Simulation summary

CaFe2PAs [I4mm], neutral Fe vacancy, pure-element reservoirs, 25-atom supercell / PBE / formation energy: 0.8 eV
KNa4Cl5 [C2/m], neutral Cl vacancy (site 1 of 3), pure-element reservoirs, 30-atom supercell / MACE-MPA-0 (machine-learned potential) / formation energy: 3.9 eV
Pt3Bi2S2 [I213], neutral S vacancy, pure-element reservoirs, 28-atom supercell / MACE-MPA-0 (machine-learned potential) / formation energy: 2.1 eV
half-Heusler YAuPb, neutral Au-on-Y antisite defect, pure-element reservoirs, 24-atom supercell / PET-MAD-S 1.6 (machine-learned potential) / formation energy: 3.6 eV
rock-salt MgS [Fm-3m], neutral S vacancy, 54-atom cell, Mg-rich / PET-OMat-S (machine-learned potential) / formation energy: 1.5 eV
Si6CGe5 [Pmm2], neutral C-on-Si antisite defect (site 4 of 4), pure-element reservoirs, 48-atom supercell / rSCAN (remark: doubtful: it includes the strain energy of another functional's geometry) / formation energy: 2.3 eV
Ti6Ni16Ge7 [Fm-3m], neutral Ni interstitial, 29-atom cell, from the pure elements / PBE (remark: doubtful: it includes the strain energy of another functional's geometry) / formation energy: 0.1 eV
RbLuSe2 [R-3m], neutral Rb vacancy, pure-element reservoirs, 28-atom supercell / MACE-MPA-0 (machine-learned potential) / formation energy: 1.9 eV
rock-salt TaC [Fm-3m], neutral O interstitial, 32-atom cell, Ta-rich / LDA (remark: doubtful: it includes the strain energy of another functional's geometry) / formation energy: 1.3 eV
Ti2SiGe [P-6m2], neutral C interstitial, pure-element reservoirs, 36-atom supercell / TPSS (remark: doubtful: it includes the strain energy of another functional's geometry) / formation energy: -0.1 eV
Hf2SSe2Te [P3m1], neutral Se-on-Te antisite defect, pure-element reservoirs, 24-atom supercell / PBE+D3(BJ) / formation energy: -0.8 eV
Ba4ICl7 [Pm], neutral H interstitial, pure-element reservoirs, 24-atom supercell / PBEsol+D3(BJ) (remark: doubtful: it includes the strain energy of another functional's geometry) / formation energy: 2.1 eV
Cd3ZnS3Se [P3m1], neutral S vacancy (site 2 of 3), 32-atom cell, from the pure elements / PBEsol / formation energy: 2.8 eV
BeZnSe2 [P3m1], neutral Zn vacancy, pure-element reservoirs, 36-atom supercell / PBEsol / formation energy: 2.8 eV
Pb4SnS5 [Immm], neutral Pb vacancy (site 2 of 2), pure-element reservoirs, 30-atom supercell / LDA / formation energy: 1.6 eV
Sr2In2GaPb [P3m1], neutral Pb vacancy, pure-element reservoirs, 24-atom supercell / PBE / formation energy: 0.7 eV
Sr2NbTiO6 [P4/mmm], neutral Sr vacancy, pure-element reservoirs, 30-atom supercell / PBEsol / formation energy: 3.5 eV
La5Sb3 [P63/mcm], neutral H interstitial, La-rich limit, 32-atom supercell / PBE (remark: doubtful: it includes the strain energy of another functional's geometry) / formation energy: -1.1 eV
MgZn3O4 [Pm-3m], neutral F interstitial, pure-element reservoirs, 32-atom supercell / r2SCAN (remark: doubtful: it includes the strain energy of another functional's geometry) / formation energy: 0.8 eV
akimotoite (MgSiO3) [R-3], neutral H interstitial, 40-atom cell, from the pure elements / PBE+D3 (remark: doubtful: it includes the strain energy of another functional's geometry) / formation energy: 5.1 eV
ScAlN2 [P4/mmm], neutral Sc vacancy, pure-element reservoirs, 32-atom supercell / r2SCAN / formation energy: 9.8 eV
In2GaPAs2 [P3m1], neutral Ga-on-As antisite (next to 3 Ga and 1 In), 24-atom cell, from the pure elements / PBE+D3(BJ) (remark: doubtful: it includes the strain energy of another functional's geometry) / formation energy: 1.6 eV
YSc3InN5 [Cm], neutral Sc vacancy (site 3 of 3), 30-atom cell, from the pure elements / LAK (remark: doubtful: it includes the strain energy of another functional's geometry) / formation energy: 9.3 eV
akdalaite (HAl5O8), neutral O vacancy (site 4 of 4), pure-element reservoirs, 28-atom supercell / MACE-MPA-0+D3(BJ) (machine-learned potential) / formation energy: 8.1 eV